Simulation summary

With r²SCAN+rVV10, we obtain for Ag₃HgCl₆ (space group P2₁/c) a formation enthalpy of -0.67 eV per atom.

Calculations on Mn₂VSn (space group Fm3̄m) with PBEsol yield a formation enthalpy of -0.01 eV per atom.

With r²SCAN+U+rVV10, we obtain for MnHPO₄·H₂O (space group Ama2) a formation enthalpy of -1.82 eV per atom.

With r²SCAN+rVV10, we obtain for RbPrSe₂ (space group R3̄m) a formation enthalpy of -2.02 eV per atom.